Calculated properties

At the PBEsol (partly with r2SCAN force constants) + T-matrix and Boltzmann transport level, a Ga dopant on a Si site (Ga_Si) in 4H-silicon carbide (4H polytype, hexagonal (h) Si site, charge -1, no free-carrier scattering, 1e20 defects/cm³, averaged over directions) (remark: the same calculation in r2SCAN missed its lab check on dopants that give free carriers; the defect's scattering is probably a little low; from a small supercell, whose images affect the defect strongly) shows a thermal conductivity (lattice part, 200 K) of 354 W/mK, a thermal conductivity (lattice part, 400 K) of 147 W/mK and a thermal conductivity (lattice part, 600 K) of 98.0 W/mK.